formula & method & remark & result \\
\hline
F-43m GaP(100) on P42/mbc PdSe(001) & r2SCAN+rVV10 with HSE06 band edges & - & Ev(GaP) - Ev(PdSe) 0.0821 eV; Ec(GaP) - Ec(PdSe) 1.39 eV \\
orthorhombic NaAlF4(010)/cubic C(110) interface & r2SCAN+rVV10 & - & shortest distance across the interface 2.82 angstrom \\
TiN(001) bonded to Si-terminated La2SiO5(010) & r2SCAN+rVV10 & this method failed a lab check: a work of adhesion's change between two substrates & interface separation energy 1.09 J/m²; work of adhesion (lesser of the work of separation and twice the metal surface energy) 1.09 J/m²; Young contact angle θY 113 degrees \\
CdBr2/MoS2 heterobilayer & r2SCAN+rVV10 with HSE06 band edges & this method failed a lab check: barrier for holes & Ev(MoS2) - Ev(CdBr2) 1.66 eV \\
tetragonal FePt(001)/orthorhombic Sr2Sn(001) interface & r2SCAN+rVV10 & this method failed a lab check: work of separation & work of separation per unit area 2.39 J/m² \\
P63mc BeO(10-10) on P4mm BaTiO3(210) & r2SCAN+rVV10 & - & work of separation per unit area 1.64 J/m²; shortest distance across the interface 1.60 angstrom; interfacial dipole 0.665 eV \\
Co(0001) on In2O3(110) (bixbyite structure) & r2SCAN+rVV10 & this method failed a lab check: a work of adhesion's change between two substrates & interface separation energy 2.00 J/m²; work of adhesion (lesser of the work of separation and twice the metal surface energy) 2.00 J/m²; Young contact angle θY 102 degrees \\
Zn0.8125Mg0.1875Se0.4375Te0.5625/CdSSe (Se fraction 0.5625) heterojunction on a (001) InP substrate & HSE06 + SOC & - & Ec(CdS0.4375Se0.5625) - Ec(Zn0.8125Mg0.1875Se0.4375Te0.5625) -1.03 eV; Ev(Zn0.8125Mg0.1875Se0.4375Te0.5625) - Ev(CdS0.4375Se0.5625) 0.657 eV; calculated band gap Eg of Zn0.8125Mg0.1875Se0.4375Te0.5625 1.97 eV; calculated band gap Eg of CdS0.4375Se0.5625 1.60 eV \\
cubic BaSnO3(110) covered by cubic ZrOS(110) & r2SCAN+rVV10 with HSE06 band edges & - & Ev(ZrOS) - Ev(BaSnO3) 1.64 eV; Ec(ZrOS) - Ec(BaSnO3) 2.53 eV \\
ZrNBr/GeH heterobilayer & r2SCAN+rVV10 & - & interlayer binding energy 8.64 meV/Å^2; vdW gap width 2.70 angstrom; interfacial dipole -0.0501 eV \\
P63/mmc TiSe(10-10) on Pm-3n Mo3Si(100) & r2SCAN+rVV10 & - & work of separation per unit area 2.45 J/m²; shortest distance across the interface 2.47 angstrom; work function of TiSe minus that of Mo3Si -0.0599 eV \\
hexagonal AlN(10-10)/hexagonal GaN(10-10) interface & r2SCAN+rVV10 & - & work of separation per unit area 4.43 J/m²; shortest distance across the interface 1.88 angstrom; interfacial dipole -0.437 eV \\